Calculated properties

1. non-crystalline InGaZnO4, O atom (bonded to 1 In, 1 Ga and 2 Zn; 3.40 Å from the defect) at an O vacancy (charge +2; the missing O was bonded to 3 In; nearest metals In at 2.1 Å, In at 2.2 Å, In at 2.2 Å, Zn at 3.0 Å and In at 3.2 Å): LAK on r2SCAN geometries (remark: such values missed their lab check; a learned potential made the glass) NQCC C_Q for ¹⁷O 2.30 MHz